Simulation summary

At the DLPNO-CCSD(T)/CBS//B3LYP-D4 plus ωB97M-V/SMD solvation level, the aqueous cleavage of the Si-O bond of Si(OSiH3)2F-OSiH3 (a cluster model of SiO2) by HF (3 further explicit waters, etchant at 1 mol/L, associative path) (remark: this method missed its lab check) shows a Gibbs energy barrier at 25 °C (largest rise from the reactants or any minimum reached first) of 51.4 kJ/mol and a log10 of the Eyring rate per bond in s⁻¹ (25 °C, 1 mol/L of etchant) of 3.8.
At the ωB97M-V/C-PCM//B3LYP-D4 level, the Si–O bond-breaking reaction in the etching of SiGe oxide by aqueous HF with H3O⁺, modeled by the Si(OH)3-OGe(OH)3 cluster (associative mechanism, 3 additional explicit waters, preformed etchant complex at 1 mol/L) (remark: this method missed its lab check) shows a Gibbs energy barrier at 25 °C (largest rise from the reactants or any minimum reached first) of 67.1 kJ/mol and a log10 of the Eyring rate per bond in s⁻¹ (25 °C, 1 mol/L of preassociated etchant) of 1.0.
According to PBE0-D3(BJ)/SMD//B3LYP-D4, the aqueous cleavage of the B-O bond of B(OH)2-OSi(OH)3 (a cluster model of borosilicate glass) by HF2⁻ with NH4⁺ (associative mechanism, 3 additional explicit waters, preformed etchant complex at 1 mol/L) (remark: this method missed its lab check) has a Gibbs energy barrier at 25 °C (largest rise from the reactants or any minimum reached first) of 38.0 kJ/mol and a log10 of the Eyring rate per bond in s⁻¹ (25 °C, 1 mol/L of preassociated etchant) of 6.1.
At the LC-ωPBE-D3(BJ)/SMD//B3LYP-D4 level, the aqueous cleavage of the Si-O bond of Si(OH)-O at a bridgehead of the cage Si(OSiH2O)3SiH (a cluster model of SiO2) by acid hydrolysis with H3O⁺ (plus 3 explicit H2O, etchant conc. 1 M, proceeding associatively on a path other than the lowest found) (remark: this method missed its lab check; probably too high, as the hydronium must stay beside the bond) shows a Gibbs energy barrier at 25 °C (largest rise from the reactants or any minimum reached first) of 94.7 kJ/mol.